First-principles data

Compound; Symmetry; Case; Method; Remark; E_vac − E_F [eV]
trigonal CaIn₂Ge₂ (112̄0) surface; No. 164; 8.9-Å-thick slab; optB88-vdW; doubtful; 3.92
V5Cr3; P4/mmm; (110) surface, 8.2 Å film; DFT-HSE06; -; 4.91
ZrCoBC; -; (100) surface slab, thickness ≈ 10 Å, indices referred to the ordered cell, Fe substituted for the outermost Co; DFT-r2SCAN; -; 4.12
monoclinic Zr₂VN₂ (001) surface; No. 12; 11.0-Å-thick slab; MS-PBEl; -; 3.52
cubic Ti₆Al₂C (111) surface; No. 225; 9.4-Å-thick slab; DFT-r2SCAN; doubtful; 4.22
cubic MgRuNiAl (110) surface; No. 216; 8.4-Å-thick slab; MVS; -; 4.35
Ni2SeTe2; P-1; (001) surface, 5.0 Å film; DFT (LDA); -; 4.92
Au6Zn8Ga; R-3; (0001) surface, 10.7 Å film; GAM; -; 4.06
MnP-type tungsten monophosphide (010) surface; -; 6.5-Å-thick slab; r2SCAN+SOC; -; 4.65
Ni2VP3; Pmc21; (110) surface, 9.0 Å film; DFT-r2SCAN; -; 5.31
monoclinic Ag₂Cu₃Al₂ (001) surface; No. 12; 6.9-Å-thick slab; vdW-DF2; -; 4.61
tetragonal Zr₃Pd₅ (110) surface; No. 123; 12.2-Å-thick slab; BEEF-vdW; -; 4.20
tetragonal TiPdNiAu (100) surface; No. 119; 9.6-Å-thick slab; DFT-HSE06; -; 4.43
rhombohedral PtNi₃ (101̄0) surface; No. 166; 6.8-Å-thick slab; DFT-HSE06; -; 4.60
Ti₃Ni; -; (001) surface slab, thickness of about 8 Å, with substitution of the outermost Ni by Pt; v2-sregTM; doubtful; 4.24
orthorhombic Fe₄Ni₅ (010) surface; No. 71; 4.4-Å-thick slab; DFT-PBEsol; doubtful: a label or description may not fit the structure that was computed; 4.35